Relaxed structures from a DFT study of a Ga vacancy near the interface of Al2O3 on Ga-terminated GaAs(001)

They can include metastable forms and reference structures, such as a clean host or a free molecule. Learned potentials proposed many of the starting structures, and made any amorphous part.

A periodic cell (Al56As48Ga55H2O95, charge +1), relaxed in r2SCAN:
256
Lattice="11.3358 0 0 0 11.3358 0 -0.0466 0.1965 31.2178" pbc="T T T"
Ga 8.666 8.69 0.136
Ga 8.16 2.729 0.242
Ga 2.571 8.816 0.219
O 1.722 4.079 0.254
Ga 5.793 5.49 0.3
Ga 0.129 11.249 0.301
Ga 5.264 0.458 0.483
Ga 2.851 2.892 0.984
As 9.803 4.285 1.382
As 1.246 7.152 1.471
As 7.051 7.26 1.478
As 4.084 10.05 1.712
As 9.882 10.054 1.731
As 1.318 1.327 1.923
As 6.952 1.461 1.874
As 4.359 4.44 1.947
Ga 8.438 5.733 2.914
Ga 11.197 2.959 2.997
Ga 2.675 5.837 3.031
Ga 5.59 8.593 3.002
Ga 11.273 8.528 3.051
Ga 8.428 0.036 3.192
Ga 5.679 2.963 3.33
Ga 2.759 11.337 3.308
As 9.813 1.557 4.521
As 1.3 4.35 4.457
As 9.818 7.124 4.456
As 4.133 7.222 4.475
As 6.969 9.957 4.537
As 4.172 1.51 4.624
As 7.103 4.432 4.584
As 1.284 9.921 4.604
Ga 11.21 0.093 5.944
Ga 11.234 5.745 5.919
Ga 5.554 5.797 5.92
Ga 8.405 8.533 5.927
Ga 5.587 0.068 5.997
Ga 2.699 2.946 5.956
Ga 8.436 2.944 5.996
Ga 2.749 8.566 5.996
As 1.289 1.509 7.377
As 6.987 1.522 7.39
As 4.135 4.373 7.357
As 9.839 4.354 7.401
As 1.302 7.155 7.381
As 6.956 7.182 7.388
As 4.142 10.008 7.404
As 9.784 9.999 7.358
Ga 2.706 0.086 8.815
Ga 8.377 0.077 8.814
Ga 5.535 2.93 8.8
Ga 11.215 2.913 8.828
Ga 2.727 5.764 8.821
Ga 8.382 5.753 8.805
Ga 5.552 8.601 8.838
Ga 11.222 8.6 8.8
As 4.111 1.51 10.222
As 9.797 1.476 10.236
As 1.294 4.349 10.213
As 6.95 4.348 10.223
As 9.775 7.203 10.209
As 4.096 7.223 10.256
As 1.294 10.01 10.251
As 6.928 10.044 10.256
Ga 2.671 2.898 11.648
Ga 5.539 5.797 11.645
Ga 11.223 5.793 11.623
Ga 5.482 0.094 11.724
Ga 11.216 0.076 11.713
Ga 8.337 2.869 11.651
Ga 8.372 8.625 11.66
Ga 2.693 8.624 11.763
As 9.813 4.317 12.944
As 4.075 4.363 12.971
As 1.246 1.544 13.125
As 6.922 1.48 13.113
As 1.233 7.194 13.133
As 6.896 7.279 13.056
As 9.79 9.996 13.114
As 4.017 10.105 13.242
Ga 8.389 5.753 14.258
Ga 5.424 2.949 14.43
Ga 2.689 5.708 14.485
Ga 8.439 0.1 14.591
Ga 11.106 2.936 14.55
Ga 5.491 8.663 14.634
Ga 11.163 8.605 14.655
Ga 2.609 0.27 14.774
As 6.916 4.442 15.587
As 9.758 6.971 15.841
As 1.329 4.263 15.93
As 3.993 7.182 15.877
As 9.905 1.418 15.982
As 4.097 1.711 16.06
As 7.061 9.977 16.076
As 1.216 9.953 16.28
Ga 8.23 2.881 16.873
Ga 5.615 5.83 17.092
Ga 5.805 0.408 17.248
Ga 0.161 5.894 17.296
Ga 8.189 8.038 17.341
Ga 2.384 2.748 17.687
Ga 2.702 8.449 17.753
O 0.14 10.17 17.798
O 6.952 1.813 17.874
O 0.964 7.521 17.899
O 6.664 7.164 17.956
H 5 4.79 18.077
O 1.5 1.296 18.236
O 8.674 3.741 18.426
O 4.348 8.366 18.671
Al 11.174 8.639 18.693
O 4.785 11.214 18.698
O 9.457 8.055 18.801
O 11.249 5.077 18.917
O 2.852 3.987 19.007
O 2.327 9.937 19.223
Al 1.244 11.378 19.404
Al 7.534 2.454 19.483
Al 10.028 3.875 19.646
Al 5.863 7.627 19.576
Al 4.034 9.744 19.802
Al 5.215 0.789 20.11
O 6.391 3.792 20.086
Al 4.41 4.055 20.102
Al 1.409 4.77 20.113
O 6.931 0.766 20.291
O 9.143 2.321 20.252
O 0.362 3.182 20.339
O 4.987 6.077 20.262
O 1.938 6.615 20.27
O 7.405 6.925 20.381
O 6.11 9.312 20.421
O 10.883 11.241 20.44
Al 8.946 7.704 20.543
O 0.011 8.585 20.48
O 4.347 2.231 20.679
O 9.071 4.92 20.838
Al 7.254 5.217 20.801
O 1.859 0.835 21.024
Al 3.509 6.694 21.061
O 8.789 9.38 21.06
Al 9.797 1.099 21.215
O 3.869 8.452 21.175
Al 7.376 10.507 21.168
O 4.304 11.012 21.189
O 3.128 4.678 21.287
Al 0.616 7.093 21.374
Al 10.478 9.828 21.469
Al 0.945 2.21 21.634
O 0.352 5.311 21.624
Al 3.396 1.179 21.832
O 9.946 7.15 22.017
O 8.63 0.253 22.151
Al 5.06 9.293 22.251
Al 10.034 5.258 22.358
O 10.814 1.757 22.537
O 6.808 5.217 22.525
O 2.208 2.736 22.794
O 6.523 10.344 22.812
O 3.583 6.565 22.927
Al 3.021 4.483 23.033
O 1.086 7.698 22.988
O 6.079 7.88 23.02
O 6.723 2.108 23.238
O 10.845 9.778 23.195
O 9.079 3.829 23.264
Al 5.431 6.191 23.322
O 4.032 0.856 23.46
Al 7.288 3.792 23.488
O 4.67 4.374 23.614
O 3.78 9.415 23.612
Al 7.717 0.339 23.701
Al 10.688 7.603 23.787
Al 2.679 7.939 23.786
Al 9.894 2.411 23.92
O 10.666 5.813 23.998
Al 7.188 8.85 24.07
O 1.545 0.7 24.28
Al 5.391 1.619 24.263
Al 0.419 10.685 24.418
O 2.057 4.434 24.544
O 8.311 10.179 24.512
Al 3.122 10.902 24.459
Al 1.583 2.565 24.597
O 8.804 7.796 24.66
O 8.808 1.383 24.799
O 11.193 3.061 24.896
O 1.795 9.689 24.98
O 6.863 4.211 25.134
O 5.342 6.285 25.077
O 6.474 0.483 25.189
Al 5.05 4.454 25.401
Al 10.891 4.775 25.363
O 4.737 2.644 25.516
O 2.342 7.184 25.457
O 11.05 8.19 25.514
Al 9.518 9.378 25.487
O 6.165 8.956 25.613
O 10.652 10.773 25.79
O 4.026 11.397 25.944
Al 2.267 5.46 25.996
Al 1.359 8.476 26.204
O 9.42 5.121 26.307
Al 5.887 7.338 26.339
Al 7.83 1.148 26.383
O 2.067 2.314 26.368
Al 5.683 10.521 26.359
Al 8.989 7.086 26.476
Al 3.744 1.739 26.597
O 3.776 4.863 26.632
Al 7.638 4.562 26.694
O 0.645 5.211 26.711
O 7.371 6.501 26.82
O 7.954 2.774 27.018
O 8.903 8.907 27.074
Al 10.572 11.087 27.52
O 4.633 7.229 27.575
O 6.699 11.499 27.605
O 2.11 9.022 27.734
O 9.103 0.676 27.778
Al 0.894 2.298 27.757
O 6.073 4.522 27.775
O 4.862 9.828 27.842
O 0.729 0.554 28.004
O 10.702 3.156 27.969
O 9.991 6.915 27.963
Al 10.44 5.168 28.063
O 4.375 1.685 28.222
Al 4.528 5.529 28.242
Al 9.041 2.647 28.409
Al 3.766 8.536 28.378
O 11.03 9.7 28.49
O 8.654 4.508 28.73
Al 9.683 8.542 28.737
Al 4.861 11.315 28.753
Al 1.446 10.354 28.898
O 1.874 2.827 29.124
O 3.075 5.35 29.134
Al 7.712 11.452 29.198
Al 6.976 4.859 29.265
O 3.049 11.282 29.283
Al 3.155 1.71 29.528
O 0.122 5.34 29.567
O 5.714 6.04 29.713
O 8.44 9.836 29.695
Al 1.733 4.563 29.792
O 8.307 1.84 29.862
O 3.512 8.466 30.059
O 6.025 11.447 30.084
H 10.775 0.964 30.395
O 9.787 7.712 30.45
O 1.18 10.147 30.691
O 6.907 4.213 30.903
O 3.932 1.957 31.068
Ga 10.86 6.246 31.115

A periodic cell (Al56As48Ga55H2O95, charge +2, net moment 1 μB), relaxed in r2SCAN:
256
Lattice="11.3358 0 0 0 11.3358 0 -0.0466 0.1965 31.2178" pbc="T T T"
Ga 8.669 8.691 0.138
Ga 8.166 2.738 0.249
Ga 2.583 8.822 0.22
O 1.709 4.078 0.287
Ga 5.797 5.5 0.303
Ga 0.136 11.25 0.296
Ga 5.278 0.465 0.491
Ga 2.858 2.893 0.99
As 9.813 4.295 1.378
As 1.256 7.159 1.468
As 7.059 7.267 1.481
As 4.094 10.057 1.714
As 9.888 10.059 1.728
As 1.325 1.325 1.921
As 6.962 1.471 1.882
As 4.364 4.448 1.943
Ga 8.448 5.742 2.905
Ga 11.208 2.968 2.981
Ga 2.682 5.845 3.02
Ga 11.283 8.536 3.039
Ga 5.602 8.602 2.996
Ga 8.442 0.043 3.184
Ga 5.688 2.973 3.324
Ga 2.771 11.342 3.304
As 1.31 4.358 4.441
As 9.829 7.134 4.441
As 9.826 1.567 4.506
As 4.145 7.227 4.459
As 6.982 9.966 4.526
As 4.181 1.521 4.611
As 7.114 4.444 4.571
As 1.294 9.924 4.59
Ga 11.221 0.1 5.923
Ga 2.708 2.957 5.941
Ga 5.565 5.811 5.907
Ga 11.245 5.754 5.901
Ga 8.421 8.542 5.912
Ga 5.601 0.08 5.98
Ga 8.447 2.952 5.977
Ga 2.763 8.571 5.977
As 1.303 1.51 7.349
As 4.151 4.38 7.333
As 9.799 10.01 7.338
As 7.002 1.533 7.367
As 9.85 4.362 7.374
As 1.317 7.161 7.355
As 6.974 7.192 7.366
As 4.157 10.014 7.374
Ga 2.72 0.086 8.784
Ga 8.39 0.089 8.792
Ga 5.553 2.945 8.777
Ga 11.225 2.913 8.793
Ga 2.74 5.771 8.794
Ga 8.398 5.761 8.78
Ga 5.572 8.618 8.81
Ga 11.245 8.613 8.772
As 4.136 1.507 10.179
As 9.808 1.49 10.207
As 1.311 4.337 10.167
As 6.973 4.356 10.199
As 4.123 7.231 10.21
As 9.803 7.206 10.168
As 1.312 10.02 10.225
As 6.948 10.057 10.231
Ga 2.685 2.886 11.595
Ga 8.358 2.884 11.629
Ga 5.561 5.818 11.605
Ga 11.243 5.783 11.57
Ga 8.404 8.632 11.611
Ga 5.496 0.11 11.697
Ga 11.226 0.097 11.673
Ga 2.727 8.626 11.712
As 9.828 4.335 12.929
As 4.096 4.352 12.894
As 1.279 7.157 13.048
As 6.946 7.283 13.006
As 1.28 1.539 13.086
As 6.938 1.511 13.1
As 9.83 9.987 13.064
As 4.043 10.113 13.191
Ga 8.408 5.772 14.266
Ga 5.424 3.001 14.408
Ga 2.702 5.654 14.406
Ga 11.229 3.022 14.486
Ga 11.231 8.566 14.541
Ga 5.575 8.715 14.542
Ga 8.407 11.365 14.512
Ga 2.604 0.23 14.735
As 6.895 4.504 15.609
As 4.144 7.103 15.681
As 9.768 1.585 15.791
As 9.77 7.036 15.803
As 4.054 1.748 15.981
As 1.341 4.325 15.964
As 1.277 9.863 16.132
As 7.066 10.024 16.053
Ga 8.146 2.948 16.929
Ga 5.748 0.461 17.195
Ga 5.691 5.968 17.157
Ga 0.097 5.984 17.31
Ga 2.782 8.214 17.316
Ga 8.316 8.185 17.377
O 0.031 10.071 17.408
Ga 2.349 2.704 17.667
O 6.916 1.824 17.88
O 1.067 7.498 17.908
O 6.667 7.418 17.951
O 1.392 1.295 18.212
H 4.981 5.061 18.195
O 8.592 3.836 18.429
O 4.639 11.249 18.516
O 9.618 8.235 18.738
O 3.978 8.439 18.667
Al 0.152 8.828 18.731
O 11.164 5.093 18.9
O 2.805 3.846 19.094
O 1.716 9.932 19.435
Al 1.084 0.258 19.549
Al 7.383 2.37 19.553
Al 9.902 3.876 19.653
Al 6.116 7.73 19.682
Al 3.374 9.495 19.932
Al 5.114 0.473 20.045
Al 1.262 4.734 20.03
O 6.27 3.758 20.109
O 9.041 2.268 20.185
Al 4.373 3.696 20.15
O 6.824 0.666 20.285
O 0.266 3.134 20.281
O 7.664 6.957 20.288
O 5.274 6.332 20.412
O 1.958 6.451 20.35
O 10.797 11.277 20.431
Al 9.197 7.769 20.495
O 11.234 8.451 20.541
O 6.13 9.302 20.536
O 4.332 1.984 20.66
Al 7.137 5.311 20.788
O 8.989 4.835 20.892
O 1.76 0.932 21.087
Al 3.61 6.548 21.054
O 8.827 9.389 21.12
O 4.049 10.823 21.103
Al 9.736 1.141 21.241
Al 7.393 10.487 21.239
O 3.481 4.65 21.328
O 3.689 8.35 21.261
Al 0.619 6.988 21.451
Al 10.51 9.851 21.497
O 0.318 5.194 21.639
Al 0.89 2.341 21.696
Al 3.338 1.083 21.843
O 9.965 7.072 22.083
O 8.573 0.295 22.172
Al 5.017 9.248 22.213
Al 9.966 5.204 22.389
O 10.758 1.825 22.543
O 6.813 5.24 22.541
O 2.215 2.806 22.792
O 6.468 10.347 22.842
O 3.585 6.475 22.969
O 1.075 7.651 23.033
O 6.045 7.872 23.031
Al 3.119 4.493 23.068
O 10.923 9.902 23.176
O 6.71 2.103 23.265
O 9.039 3.82 23.328
O 4.052 0.8 23.429
Al 5.452 6.174 23.363
Al 7.244 3.799 23.509
O 3.757 9.381 23.619
Al 7.7 0.346 23.739
O 4.745 4.332 23.689
Al 10.672 7.504 23.84
Al 2.696 7.88 23.771
Al 9.872 2.42 23.977
O 10.685 5.736 24.027
Al 7.152 8.862 24.065
O 1.581 0.742 24.276
Al 5.376 1.604 24.277
Al 0.441 10.739 24.45
O 8.321 10.154 24.477
Al 3.134 10.876 24.48
Al 1.612 2.596 24.625
O 2.114 4.433 24.573
O 8.829 7.771 24.68
O 8.804 1.367 24.841
O 11.208 3.045 24.927
O 1.794 9.745 25.046
O 5.355 6.28 25.116
O 6.478 0.476 25.213
O 6.883 4.208 25.176
Al 10.904 4.746 25.416
O 4.739 2.624 25.544
Al 5.079 4.441 25.472
O 2.358 7.191 25.469
O 11.065 8.19 25.516
Al 9.529 9.375 25.478
O 6.173 8.955 25.63
O 10.644 10.785 25.8
O 4.04 11.393 25.948
Al 2.289 5.467 26.019
Al 1.374 8.487 26.212
O 9.437 5.117 26.349
Al 7.826 1.155 26.418
O 2.077 2.315 26.398
Al 5.901 7.339 26.37
Al 5.691 10.518 26.378
Al 8.998 7.094 26.498
Al 3.745 1.724 26.623
Al 7.659 4.565 26.722
O 3.786 4.863 26.68
O 0.67 5.207 26.739
O 7.386 6.505 26.855
O 7.966 2.778 27.054
O 8.918 8.916 27.076
Al 10.573 11.088 27.53
O 4.64 7.23 27.6
O 6.703 11.501 27.628
O 9.106 0.676 27.811
Al 0.904 2.3 27.781
O 6.086 4.524 27.796
O 2.118 9.013 27.758
O 4.869 9.829 27.858
O 0.734 0.554 28.017
O 10.714 3.16 27.993
O 10.005 6.923 27.981
Al 10.45 5.175 28.09
O 4.385 1.679 28.243
Al 4.542 5.533 28.275
Al 9.057 2.65 28.438
Al 3.774 8.538 28.396
O 11.037 9.705 28.503
Al 9.692 8.55 28.744
O 8.673 4.512 28.768
Al 4.875 11.313 28.772
Al 1.451 10.355 28.903
O 1.88 2.824 29.154
O 3.118 5.332 29.209
Al 7.727 11.454 29.213
Al 6.994 4.87 29.283
O 3.058 11.278 29.301
Al 3.164 1.706 29.545
O 0.143 5.35 29.584
O 5.746 6.064 29.724
O 8.447 9.834 29.705
Al 1.747 4.56 29.821
O 8.32 1.843 29.889
O 3.54 8.461 30.081
O 6.04 11.445 30.104
H 10.781 0.971 30.398
O 9.797 7.718 30.463
O 1.187 10.145 30.699
O 6.908 4.219 30.92
O 3.943 1.959 31.085
Ga 10.87 6.258 31.118

A periodic cell (Al56As48Ga55H2O95, charge +1), relaxed in r2SCAN:
256
Lattice="11.3358 0 0 0 11.3358 0 -0.0466 0.1965 31.2178" pbc="T T T"
Ga 8.664 8.685 0.147
Ga 2.572 8.814 0.236
Ga 8.166 2.732 0.256
O 1.745 4.093 0.252
Ga 5.795 5.484 0.311
Ga 0.124 11.248 0.306
Ga 5.269 0.459 0.499
Ga 2.856 2.897 0.994
As 9.804 4.286 1.387
As 1.245 7.151 1.477
As 7.046 7.259 1.476
As 4.085 10.052 1.715
As 9.877 10.055 1.732
As 1.315 1.331 1.914
As 6.955 1.463 1.88
As 4.362 4.442 1.955
Ga 8.433 5.734 2.914
Ga 11.197 2.956 2.998
Ga 2.674 5.836 3.034
Ga 5.584 8.592 3.003
Ga 11.266 8.529 3.051
Ga 8.426 0.033 3.195
Ga 5.679 2.962 3.335
Ga 2.752 11.341 3.302
As 9.812 7.123 4.449
As 9.811 1.555 4.515
As 1.298 4.348 4.453
As 4.128 7.221 4.473
As 6.964 9.954 4.532
As 4.168 1.509 4.617
As 7.103 4.433 4.58
As 1.277 9.925 4.593
Ga 11.208 0.095 5.93
Ga 2.697 2.945 5.942
Ga 11.226 5.741 5.902
Ga 5.548 5.795 5.906
Ga 8.394 8.527 5.912
Ga 5.58 0.068 5.982
Ga 8.434 2.943 5.98
Ga 2.732 8.568 5.977
As 4.135 4.365 7.344
As 9.786 9.99 7.336
As 1.282 1.515 7.367
As 6.988 1.519 7.372
As 9.834 4.35 7.387
As 1.292 7.149 7.365
As 6.953 7.171 7.375
As 4.128 10.006 7.381
Ga 2.696 0.087 8.777
Ga 8.385 0.074 8.767
Ga 5.54 2.931 8.768
Ga 11.214 2.927 8.805
Ga 8.373 5.739 8.778
Ga 2.719 5.763 8.782
Ga 5.529 8.591 8.789
Ga 11.199 8.58 8.77
As 4.112 1.504 10.186
As 9.794 1.479 10.207
As 6.949 4.339 10.216
As 1.287 4.372 10.204
As 4.099 7.199 10.229
As 9.766 7.172 10.202
As 1.28 9.995 10.21
As 6.941 10.016 10.187
Ga 5.522 0.08 11.605
Ga 2.696 2.938 11.57
Ga 8.348 2.874 11.607
Ga 5.53 5.785 11.62
Ga 11.223 5.813 11.634
Ga 8.309 8.567 11.598
Ga 11.184 11.381 11.631
Ga 2.656 8.588 11.677
As 1.279 1.517 13.03
As 9.831 4.288 12.96
As 4.059 4.375 12.976
As 9.72 9.967 13.016
As 6.887 1.491 13.055
As 6.869 7.244 13.079
As 4.125 9.993 13.103
As 1.248 7.221 13.17
Ga 8.385 5.732 14.234
Ga 3.005 0.425 14.305
Ga 5.436 2.973 14.383
Ga 8.274 11.339 14.43
Ga 11.256 2.959 14.467
Ga 2.731 5.749 14.505
Ga 11.12 8.703 14.593
Ga 5.403 8.564 14.683
As 6.943 4.405 15.611
As 9.869 1.368 15.76
As 9.74 7.003 15.826
As 4.107 1.686 16.039
As 1.349 4.271 15.954
As 6.981 9.922 16.049
As 3.858 7.211 16.051
As 10.509 10.425 16.536
Ga 8.214 2.812 16.87
Ga 5.559 5.809 17.077
Ga 5.796 0.37 17.216
Ga 0.089 5.891 17.257
Ga 8.136 8.02 17.322
Ga 2.341 2.722 17.669
O 6.972 1.757 17.886
O 0.82 7.615 17.885
O 6.656 7.1 17.99
H 5.029 4.717 18.1
O 0.007 10.297 18.18
O 1.496 1.281 18.297
O 8.752 3.646 18.402
Ga 2.529 8.064 18.565
O 4.805 11.224 18.709
O 4.369 8.286 18.766
Al 11.007 8.652 18.753
O 11.296 5.032 18.888
O 9.358 8.005 18.853
O 2.827 3.977 19.008
O 2.369 9.857 19.319
Al 1.229 11.313 19.416
Al 7.568 2.427 19.491
Al 5.885 7.579 19.602
Al 10.054 3.852 19.651
Al 4.173 9.771 19.816
Al 5.233 0.844 20.101
O 6.448 3.777 20.077
Al 4.415 4.103 20.069
Al 1.412 4.699 20.088
O 2.06 6.836 20.142
O 6.946 0.78 20.31
O 9.15 2.335 20.316
O 4.98 6.012 20.287
O 0.358 3.183 20.416
O 6.128 9.324 20.385
O 7.372 6.898 20.453
O -0.02 8.614 20.508
Al 8.898 7.691 20.607
O 10.893 11.272 20.578
O 4.353 2.279 20.682
O 9.118 4.938 20.823
Al 7.292 5.177 20.828
O 1.891 0.806 21.04
Al 3.565 6.693 21.134
O 8.768 9.376 21.091
O 3.94 8.448 21.229
Al 7.366 10.516 21.181
O 4.356 11.049 21.19
Al 9.792 1.119 21.291
O 3.049 4.756 21.276
Al 0.681 7.183 21.344
O 0.409 5.436 21.51
Al 10.433 9.849 21.534
Al 0.955 2.149 21.665
Al 3.424 1.186 21.835
O 9.924 7.164 22.055
O 8.63 0.237 22.186
Al 10.092 5.294 22.334
Al 5.088 9.28 22.323
O 6.833 5.194 22.542
O 10.828 1.755 22.6
O 2.22 2.74 22.794
O 6.53 10.336 22.828
Al 3.024 4.48 23.039
O 3.609 6.572 22.967
O 1.135 7.728 22.966
O 6.114 7.865 23.049
O 6.742 2.106 23.253
O 9.119 3.844 23.266
O 10.833 9.732 23.251
Al 5.468 6.173 23.353
O 4.043 0.863 23.47
Al 7.328 3.782 23.51
O 4.676 4.376 23.613
Al 7.724 0.333 23.734
O 3.81 9.422 23.653
Al 10.708 7.619 23.789
Al 2.702 7.956 23.824
Al 9.909 2.428 23.966
O 10.748 5.813 23.968
Al 7.223 8.828 24.11
O 1.555 0.696 24.289
Al 5.406 1.618 24.276
Al 0.432 10.678 24.441
O 2.066 4.438 24.549
O 8.325 10.174 24.536
Al 3.135 10.913 24.479
Al 1.598 2.569 24.615
O 8.82 7.788 24.677
O 8.819 1.385 24.818
O 11.213 3.072 24.928
O 1.811 9.679 24.986
O 6.884 4.211 25.144
O 5.364 6.276 25.099
O 6.484 0.478 25.198
Al 5.07 4.448 25.419
Al 10.915 4.795 25.364
O 4.752 2.644 25.524
O 2.354 7.184 25.471
O 11.069 8.18 25.524
Al 9.54 9.374 25.505
O 6.18 8.951 25.633
O 10.668 10.771 25.808
Al 2.28 5.459 26.013
O 4.038 11.402 25.957
Al 1.369 8.473 26.227
O 9.436 5.137 26.289
Al 7.842 1.141 26.406
O 2.082 2.314 26.376
Al 5.902 7.334 26.364
Al 5.697 10.518 26.381
Al 9.002 7.085 26.494
Al 3.76 1.744 26.615
O 3.787 4.855 26.632
Al 7.657 4.563 26.714
O 0.658 5.221 26.718
O 7.385 6.502 26.84
O 7.963 2.772 27.021
O 8.917 8.903 27.084
Al 10.584 11.09 27.54
O 4.637 7.231 27.581
O 6.721 11.493 27.611
O 2.122 9.025 27.744
O 9.12 0.683 27.785
Al 0.902 2.302 27.768
O 6.071 4.522 27.766
O 4.869 9.829 27.856
O 0.742 0.557 28.012
O 10.708 3.162 27.973
O 10.007 6.915 27.972
Al 10.45 5.17 28.073
O 4.386 1.682 28.237
Al 4.524 5.53 28.248
Al 9.049 2.645 28.415
Al 3.773 8.533 28.394
O 11.043 9.696 28.495
O 8.644 4.516 28.702
Al 9.692 8.542 28.756
Al 4.854 11.308 28.779
Al 1.455 10.353 28.917
O 1.886 2.836 29.125
O 3.04 5.385 29.093
Al 7.716 11.451 29.218
Al 6.968 4.853 29.266
O 3.051 11.287 29.294
Al 3.16 1.715 29.543
O 0.115 5.334 29.578
O 5.692 6.017 29.715
O 8.448 9.836 29.698
Al 1.733 4.575 29.793
O 8.309 1.844 29.865
O 3.517 8.476 30.07
O 6.031 11.444 30.094
H 10.775 0.946 30.382
O 9.788 7.711 30.456
O 1.183 10.145 30.7
O 6.919 4.216 30.901
O 3.944 1.963 31.075
Ga 10.861 6.245 31.133
